## Y6Ga2O (space group P21/c)
DFT-r2SCAN results
remark: metallic, and in good metals electrons carry most of the heat
ratio of bulk modulus to shear modulus: 1.76
longitudinal wave velocity: 4.68 km s⁻¹
shear wave velocity: 2.66 km s⁻¹
mean sound velocity vm: 2.96 km s⁻¹
Debye temperature (ΘD): 302 K
minimum lattice thermal conductivity κ_min: 0.65 W/m·K

## HfNiPdAl (space group P-3m1)
DFT-r2SCAN results
remark: metallic, and in good metals electrons carry most of the heat
ratio of bulk modulus to shear modulus: 2.65
longitudinal wave velocity: 5.02 km s⁻¹
shear wave velocity: 2.52 km s⁻¹
mean sound velocity vm: 2.82 km s⁻¹
Debye temperature (ΘD): 337 K
minimum lattice thermal conductivity κ_min: 0.90 W/m·K

## Hf3VRu4 (space group P4/mmm)
DFT-r2SCAN results
remark: metallic, and in good metals electrons carry most of the heat
ratio of bulk modulus to shear modulus: 2.08
longitudinal wave velocity: 5.25 km s⁻¹
shear wave velocity: 2.84 km s⁻¹
mean sound velocity vm: 3.17 km s⁻¹
Debye temperature (ΘD): 374 K
minimum lattice thermal conductivity κ_min: 0.96 W/m·K

## SrRu2Al9 (space group P6/mmm)
DFT-r2SCAN results
remark: metallic, and in good metals electrons carry most of the heat
ratio of bulk modulus to shear modulus: 1.97
longitudinal wave velocity: 5.95 km s⁻¹
shear wave velocity: 3.28 km s⁻¹
mean sound velocity vm: 3.65 km s⁻¹
Debye temperature (ΘD): 408 K
minimum lattice thermal conductivity κ_min: 0.98 W/m·K

## Hf2TiPt9 (space group P4/mmm)
DFT-r2SCAN results
remark: metallic, and in good metals electrons carry most of the heat
ratio of bulk modulus to shear modulus: 2.13
longitudinal wave velocity: 4.66 km s⁻¹
shear wave velocity: 2.51 km s⁻¹
mean sound velocity vm: 2.80 km s⁻¹
Debye temperature (ΘD): 332 K
minimum lattice thermal conductivity κ_min: 0.86 W/m·K

## antiperovskite Ca3AuN
DFT-r2SCAN results
remark: metallic, and in good metals electrons carry most of the heat
ratio of bulk modulus to shear modulus: 1.89
longitudinal wave velocity: 4.54 km s⁻¹
shear wave velocity: 2.53 km s⁻¹
mean sound velocity vm: 2.81 km s⁻¹
Debye temperature (ΘD): 298 K
minimum lattice thermal conductivity κ_min: 0.68 W/m·K

## ScMgAu4Zn2 (space group R-3m)
DFT-r2SCAN results
remark: metallic, and in good metals electrons carry most of the heat
ratio of bulk modulus to shear modulus: 4.86
longitudinal wave velocity: 3.48 km s⁻¹
shear wave velocity: 1.40 km s⁻¹
mean sound velocity vm: 1.58 km s⁻¹
Debye temperature (ΘD): 184 K
minimum lattice thermal conductivity κ_min: 0.53 W/m·K

## Ta2Ga3Al (space group C2/m)
DFT-r2SCAN results
remark: metallic, and in good metals electrons carry most of the heat
ratio of bulk modulus to shear modulus: 2.29
longitudinal wave velocity: 4.59 km s⁻¹
shear wave velocity: 2.41 km s⁻¹
mean sound velocity vm: 2.69 km s⁻¹
Debye temperature (ΘD): 312 K
minimum lattice thermal conductivity κ_min: 0.79 W/m·K

## LaMg3Rh4 (space group P4/mmm)
DFT-r2SCAN results
remark: metallic, and in good metals electrons carry most of the heat
ratio of bulk modulus to shear modulus: 2.49
longitudinal wave velocity: 4.71 km s⁻¹
shear wave velocity: 2.41 km s⁻¹
mean sound velocity vm: 2.70 km s⁻¹
Debye temperature (ΘD): 314 K
minimum lattice thermal conductivity κ_min: 0.81 W/m·K

## Ti5AlGe3 (space group P63/mcm)
DFT-r2SCAN results
remark: metallic, and in good metals electrons carry most of the heat
ratio of bulk modulus to shear modulus: 1.61
longitudinal wave velocity: 6.58 km s⁻¹
shear wave velocity: 3.84 km s⁻¹
mean sound velocity vm: 4.26 km s⁻¹
Debye temperature (ΘD): 507 K
minimum lattice thermal conductivity κ_min: 1.3 W/m·K

## CuNi2Te4 (space group Fd-3m)
DFT-r2SCAN results
remark: metallic, and in good metals electrons carry most of the heat
ratio of bulk modulus to shear modulus: 2.78
longitudinal wave velocity: 3.89 km s⁻¹
shear wave velocity: 1.92 km s⁻¹
mean sound velocity vm: 2.15 km s⁻¹
Debye temperature (ΘD): 227 K
minimum lattice thermal conductivity κ_min: 0.54 W/m·K

## CaPd2In7 (space group I4/mmm)
DFT-r2SCAN results
remark: metallic, and in good metals electrons carry most of the heat
ratio of bulk modulus to shear modulus: 2.16
longitudinal wave velocity: 3.73 km s⁻¹
shear wave velocity: 1.99 km s⁻¹
mean sound velocity vm: 2.23 km s⁻¹
Debye temperature (ΘD): 233 K
minimum lattice thermal conductivity κ_min: 0.53 W/m·K